Computed values

[SevenNet-l3i5+D3(BJ) (machine-learned potential)] Ge3N4 (space group I-43d), neutral Ge vacancy, 28-atom cell, N-rich: defect formation energy = 8.31 eV
[PBEsol] PbSb2O6-type SrSb₂O₆ (space group P3̄1m), neutral O-site vacancy, 27-atom cell, from the pure elements: defect formation energy = 3.69 eV
[PBE+D3(BJ)] In2GaP3 (space group P3m1), neutral Ga-on-P antisite (next to 1 Ga and 3 In), 24-atom cell, from the pure elements (remark: doubtful: it includes the strain energy of another functional's geometry): defect formation energy = 1.99 eV
[MACE-MPA-0 (machine-learned potential)] Ti₃Co₂₀B₆ (space group Fm3̄m), neutral Co self-interstitial, 29-atom cell, from the pure elements: defect formation energy = 2.49 eV